compound  symmetry  case  method  remark  substitution energy [eV]
Ag6Al  C2/m  substitutional Au impurity at the Ag site (next to 11 Ag and 1 Al), 1 in 24  GGA-PBEsol  -  -0.23
La3FeAl3Si2  P31m  substitutional Ge impurity at the Si site, 1 in 6  r²SCAN  -  -0.38
Hf2Ti6C5  Cm  substitutional Ta impurity at the Hf site (4-fold site), 1 in 4  HSE  -  -0.19
HfZr2NbN4  P4/mmm  Na substituting for Zr, 1 in 8  TM  doubtful: it includes the strain energy of another functional's geometry  2.40
Ca3Cu2Zn2P4  P-3m1  substitutional Ge impurity at the P site (3-fold site), 1 in 12  r²SCAN  -  1.49
YNi3Cu2  P6/mmm  substitutional Co impurity at the Cu site, 1 in 12  r²SCAN  -  0.39
In8P5As3  Cm  substitutional Pb impurity at the In site (site 5 of 6), 1 in 16  PET-OMat-S (machine-learned potential)  -  1.00
Mo3S3I  R-3  substitutional Te impurity at the I site, 1 in 4  r²SCAN-L  doubtful: it includes the strain energy of another functional's geometry  0.69
NaCl-type gallium(III) nitride  -  substitutional Be impurity at the Ga site, 1 in 27  r²SCAN+SOC  -  0.45
Ni8Ge  I4/mmm  substitutional Fe impurity at the Ni site (next to 1 Ge and 11 Ni), 1 in 24  PET-OMat-S (machine-learned potential)  -  -0.23
Si5C  P2/m  substitutional As impurity at the Si site (site 3 of 5), 1 in 20  r²SCAN+SOC  -  -0.18
Hf3ZrSe3Te5  P3m1  substitutional Cl impurity at the Te site (site 1 of 5), 1 in 20  rVV10  -  -1.33
Ga3NAs2  C222_1  substitutional Ge impurity at the Ga site (next to 2 N), 1 in 12  r²SCAN  -  1.75
InGaAl2O6  R-3  substitutional Ti impurity at the In site, 1 in 4  MACE-MPA-0 (machine-learned potential)  -  -3.98
Pt4CuSe8  R-3m  S substituting for Se (3-fold site), 1 in 16  vdW-DF3-opt1  doubtful: it includes the strain energy of another functional's geometry  -0.14
In5Al3Sb8  Amm2  substitutional Se impurity at the Sb site (site 4 of 6), 1 in 16  MS0  -  -0.07
HfSnPt2Se8  P2/m  substitutional Cr impurity at the Pt site (site 2 of 2), 1 in 4  rVV10  -  -0.35
δ-AuSn  P6_3/mmc  substitutional Ta impurity at the Sn site, 1 in 16  HSE  doubtful  2.58
6R-tantalum diselenide  R3m  substitutional I impurity at the Se site (site 3 of 4), 1 in 16  rev-vdW-DF2  doubtful: it includes the strain energy of another functional's geometry  0.08
FeCo5  P-62m  Ru substituting for Fe, 1 in 6  r²SCAN  -  0.33
calcite-type ytterbium borate  -  substitutional Ga impurity at the B site, 1 in 8  GGA-PBEsol  -  2.91
Mg4IrNiIn2  P-6m2  substitutional Mn impurity at the Mg site (next to 3 In, 3 Ir, 4 Mg and 1 Ni), 1 in 16  SevenNet-l3i5 (machine-learned potential)  -  0.29
NbRhCu4  F-43m  substitutional Mo impurity at the Nb site, 1 in 4  GGA-PBEsol  -  1.39
YAuSi  P63mc  La substituting for Y, 1 in 8  PET-OMat-S (machine-learned potential)  -  0.13
WMoS2Te2  P21/m  Bi substituting for Mo, 1 in 4  DFT-LDA  doubtful: it includes the strain energy of another functional's geometry  3.60
Pd6Cu2Ge  C2/m  substitutional Ga impurity at the Ge site, 1 in 4  PET-OMat-S (machine-learned potential)  -  -0.36
YZnNiGe2  I-4m2  substitutional Hf impurity at the Y site, 1 in 5  r²SCAN  -  1.86
Al6C3N2  R-3m  substitutional Si impurity at the C site (4-fold site), 1 in 12  PBEsol+D3(BJ)  doubtful: it includes the strain energy of another functional's geometry  4.26
Ag2ZnSnS3Te  P1  As substituting for S (site 2 of 2), 1 in 15  GGA-PBEsol  -  1.36
stannite copper zinc tin sulfide  -  substitutional Ag impurity at the Cu site, 1 in 10  GGA-PBEsol  -  0.49
Co23B6  Fm-3m  Ge substituting for Co (next to 3 B), 1 in 23  r²SCAN+rVV10  doubtful: it includes the strain energy of another functional's geometry  1.07
BaMg2Ag2Ga2  R-3m  substitutional Al impurity at the Ga site, 1 in 8  PET-OMAD-S (machine-learned potential)  -  0.36